Computed values

1. Rb5AuO2Te [P4/mmm], on the lattice of Rb5AgO2Te: HISS lowest optical phonon at the zone centre (negative if imaginary) 45.00 cm⁻¹
2. Cs2BaCd2O4 [C2/m]: GGA-PBEsol lowest optical phonon at the zone centre (negative if imaginary) 44.08 cm⁻¹, mean electronic relative permittivity 4.103, long-wavelength refractive index (mean over directions) 2.026
3. RbK2ReO4 [I-4], (001)-plane biaxial strain: +1.6%, cell clamped out of plane: r²SCAN lowest optical phonon at the zone centre (negative if imaginary) 79.01 cm⁻¹
4. In2PtAg [P4/mmm]: WC (remark: doubtful: it relaxed to a cell whose proportions differ from the given one's by over 8%) lowest optical phonon at the zone centre (negative if imaginary) 69.76 cm⁻¹
5. MgHg2S3 [Immm], in the unit cell of MgCd2S3: PET-OMAD-S (machine-learned potential) lowest optical phonon at the zone centre (negative if imaginary) 51.59 cm⁻¹
6. CaBe5As4 [P-3m1]: GGA-PBEsol lowest optical phonon at the zone centre (negative if imaginary) -125.2 cm⁻¹
7. LiBiSSe [R3m]: r²SCAN lowest optical phonon at the zone centre (negative if imaginary) 52.58 cm⁻¹
8. AgCuHgGeS4 [I-4]: PET-MAD-S 1.6 (machine-learned potential) lowest optical phonon at the zone centre (negative if imaginary) 32.89 cm⁻¹
9. Ga4C3 [R-3m]: r²SCAN lowest optical phonon at the zone centre (negative if imaginary) 99.95 cm⁻¹
10. TiPtS2Se2 [P3m1], -3% uniaxial strain along [1-100]: optB88-vdW lowest optical phonon at the zone centre (negative if imaginary) 30.30 cm⁻¹
11. Sn2TiSe4Te2 [C2/m], under 1.5 GPa pressure: r²SCAN+D3(BJ) lowest optical phonon at the zone centre (negative if imaginary) 28.88 cm⁻¹
12. Ca2MgNP [P4/mmm]: PET-OMat-S (machine-learned potential) lowest optical phonon at the zone centre (negative if imaginary) -49.94 cm⁻¹